Calculated properties

monoclinic HfO2 in P21/c, Ru on Hf's site, charge +1, spin 3/2, about C1 symmetry, nucleus: O with 1 Ru at 1.92 Å and 2 Hf at 2.21 to 2.23 Å, 1.92 Å from the atom with the most spin by hybrid DFT (HSE06) -> principal ¹⁷O hyperfine value (smallest in size) -4.58 MHz, principal ¹⁷O hyperfine value (middle in size) 7.59 MHz, principal ¹⁷O hyperfine value (largest in size) -18.7 MHz, core-polarization part of the isotropic ¹⁷O hyperfine coupling 8.69 MHz
α-quartz SiO2, complex of a B substitutional on Si and a N substitutional on O (BSi–NO), charge +1, spin 1/2, about C1 symmetry, nucleus: O with 2 Si at 1.59 to 1.62 Å, 3.57 Å from the atom with the most spin by hybrid DFT (HSE06) -> principal ¹⁷O hyperfine value (smallest in size) 0.91 MHz, principal ¹⁷O hyperfine value (middle in size) 0.94 MHz, principal ¹⁷O hyperfine value (largest in size) -8.53 MHz, core-polarization part of the isotropic ¹⁷O hyperfine coupling 2.39 MHz
bixbyite In2O3, Fe substitutional on In (FeIn), charge +1, spin 2, on the In site with 6 O at a mean 2.19 Å, about C2 symmetry, nucleus: O with 1 Fe at 2.03 Å and 3 In at 2.17 to 2.24 Å, 2.03 Å from the atom with the most spin, mean of 2 alike by hybrid DFT (HSE06) -> principal ¹⁷O hyperfine value (smallest in size) -2.93 MHz, principal ¹⁷O hyperfine value (middle in size) -4.90 MHz, principal ¹⁷O hyperfine value (largest in size) -5.60 MHz, core-polarization part of the isotropic ¹⁷O hyperfine coupling -0.75 MHz
corundum (Al2O3), Fe substitutional on Al (FeAl), charge +2, spin 3/2, about C3 symmetry, nucleus: O with 1 Fe at 1.80 Å and 3 Al at 1.93 to 2.13 Å, 1.8 Å from the atom with the most spin, mean of 3 alike by hybrid DFT (HSE06) -> principal ¹⁷O hyperfine value (smallest in size) 6.79 MHz, principal ¹⁷O hyperfine value (middle in size) -9.40 MHz, principal ¹⁷O hyperfine value (largest in size) -17.6 MHz, core-polarization part of the isotropic ¹⁷O hyperfine coupling 3.70 MHz
rutile TiO2, Fe substitutional on Ti (FeTi), charge +2, spin 2, about Cs symmetry, nucleus: O with 1 Fe at 1.90 Å and 2 Ti at 2.21 to 2.23 Å, 1.9 Å from the atom with the most spin by hybrid DFT (HSE06) -> principal ¹⁷O hyperfine value (smallest in size) 15.3 MHz, principal ¹⁷O hyperfine value (middle in size) 17.5 MHz, principal ¹⁷O hyperfine value (largest in size) -77.9 MHz, core-polarization part of the isotropic ¹⁷O hyperfine coupling 26.6 MHz
monoclinic ZrO2, Zr vacancy (VZr), charge -1, spin 1/2, about C1 symmetry, nucleus: O with 1 O at 1.31 Å and 2 Zr at 2.20 to 2.39 Å, 1.31 Å from the atom with the most spin by hybrid DFT (HSE06) (remark: the state is in doubt) -> principal ¹⁷O hyperfine value (smallest in size) 22.6 MHz, principal ¹⁷O hyperfine value (middle in size) 26.7 MHz, principal ¹⁷O hyperfine value (largest in size) -148 MHz, core-polarization part of the isotropic ¹⁷O hyperfine coupling 46.4 MHz
HfZrO4 in Pc, no. 7, interstitial N atom (N_i), polar orthorhombic phase, Hf and Zr in alternate (001) planes, charge 0, spin 1/2, about C1 symmetry, nucleus: O with 2 Zr at 2.01 to 2.22 Å and 1 Hf at 2.14 Å, 2.53 Å from the atom with the most spin by hybrid DFT (HSE06) -> principal ¹⁷O hyperfine value (smallest in size) -4.93 MHz, principal ¹⁷O hyperfine value (middle in size) -5.17 MHz, principal ¹⁷O hyperfine value (largest in size) -19.7 MHz, core-polarization part of the isotropic ¹⁷O hyperfine coupling 3.73 MHz
zincite (ZnO), As substitutional on O (AsO), charge 0, spin 1/2, about Cs symmetry, nucleus: O with 4 Zn at 1.96 to 1.98 Å, 3.3 Å from the atom with the most spin, mean of 2 alike by hybrid DFT (HSE06) -> principal ¹⁷O hyperfine value (smallest in size) -6.48 MHz, principal ¹⁷O hyperfine value (middle in size) -6.67 MHz, principal ¹⁷O hyperfine value (largest in size) -19.6 MHz, core-polarization part of the isotropic ¹⁷O hyperfine coupling 3.48 MHz
InGaZnO4 in P2/m, no. 10, Co substitutional on Ga (CoGa), Ga and Zn ordered in rows, charge +1, spin 3/2, about Cs symmetry, nucleus: O with 1 Co at 1.86 Å, 2 Zn at 2.01 Å and 1 Ga at 2.16 Å, 1.86 Å from the atom with the most spin by hybrid DFT (HSE06) (remark: the ground state is unsure) -> principal ¹⁷O hyperfine value (smallest in size) -7.53 MHz, principal ¹⁷O hyperfine value (middle in size) -19.9 MHz, principal ¹⁷O hyperfine value (largest in size) -21.1 MHz, core-polarization part of the isotropic ¹⁷O hyperfine coupling 6.18 MHz
beta-Ga2O3, complex of a Mg substitutional on Ga and an O vacancy (MgGa–VO), charge 0, spin 1/2, on the O site with 3 Ga at a mean 1.91 Å and the Ga site with 6 O at a mean 2.00 Å, about C1 symmetry, nucleus: O with 3 Ga at 1.85 to 1.91 Å, 3.47 Å from the atom with the most spin by hybrid DFT (HSE06) (remark: this charge is never the stable one) -> principal ¹⁷O hyperfine value (smallest in size) -14.5 MHz, principal ¹⁷O hyperfine value (middle in size) -14.6 MHz, principal ¹⁷O hyperfine value (largest in size) -20.8 MHz, core-polarization part of the isotropic ¹⁷O hyperfine coupling 1.21 MHz
Si2N2O in Cmc2_1, no. 36, N vacancy (VN), charge 0, spin 1/2, about C1 symmetry, nucleus: O with 2 Si at 1.63 to 1.64 Å, 3.88 Å from the atom with the most spin by hybrid DFT (HSE06) (remark: a lower, rearranged state exists; the state is in doubt) -> principal ¹⁷O hyperfine value (smallest in size) -25.3 MHz, principal ¹⁷O hyperfine value (middle in size) -25.7 MHz, principal ¹⁷O hyperfine value (largest in size) -32.2 MHz, core-polarization part of the isotropic ¹⁷O hyperfine coupling 1.02 MHz
tetragonal GeO2, Cu substitutional on Ge (CuGe), charge -1, spin 1, about D2h symmetry, nucleus: O with 3 Ge at 1.87 to 1.91 Å, 4.43 Å from the atom with the most spin, mean of 8 alike by hybrid DFT (HSE06) -> principal ¹⁷O hyperfine value (smallest in size) -0.15 MHz, principal ¹⁷O hyperfine value (middle in size) -0.20 MHz, principal ¹⁷O hyperfine value (largest in size) -2.13 MHz, core-polarization part of the isotropic ¹⁷O hyperfine coupling 0.43 MHz